Formula	Method	Remark	Thermochemical threshold energy at 0 K [eV]
the gas-phase ion-pair formation e⁻ + HfCl2(NH3) → HfCl2⁻ + NH3⁺ + e⁻	PBE0-D3(BJ)//ωB97X-D3(BJ)	not checked against measurements	9.62
gas-phase dissociative ionization e⁻ + ZrCp(OH) → ZrCp + OH⁺ + 2 e⁻	r2SCAN-D4//ωB97X-D3(BJ)	not checked against measurements; a ground state's spin is unsure	18.51
gas-phase dissociative ionization e⁻ + AlMe3(PH3) → AlMe3 + PH3⁺ + 2 e⁻	CCSD(T)//ωB97X-D3(BJ)	not checked against measurements	10.22
electron-impact ion-pair formation from gas-phase SO₂F giving SOF⁺ and O⁻	ωB97M-V//ωB97X-D3(BJ)	not checked against measurements	11.86